formula  system  functional  remark  E_seg vs. substitutional solute in bulk Cu (E_seg < 0: segregation favored) [eV]
Bi-doped Σ17(410)[001] symmetric tilt grain boundary in fcc Cu  solute on the Cu site 1.1 Å away from the interface plane, boundary area of 0.79 nm² per solute atom  DFT (r2SCAN)  this method missed its lab check  -0.87